Computed values

| compound | space group | system | method | volume per atom [Å3/atom] |
|---|---|---|---|---|
| AuSe3W | P-1 | NM calculation | r2SCAN+rVV10 | 22.7 |
| ordered Cd0.5Zn0.5Te | I-42d | - | r2SCAN+rVV10 | 31.2 |
| ScGaAl2O6 | Pna21 | - | r²SCAN | 10.0 |
| Al2HfS5 | P-1 | - | r2SCAN+rVV10 | 20.1 |